formula, space group, system, functional, remark, result
MgGaNO, "Pca2_1, no. 29", "(1 0 0) surface plane, 5.6 Å film", DFT (LDA), doubtful: it includes the strain energy of another functional's geometry, surface formation energy 1.6 J/m^2
MgCd2STe2, "Cm, no. 8", -, hybrid DFT (HSE06), -, ΔE_f -0.8 eV per atom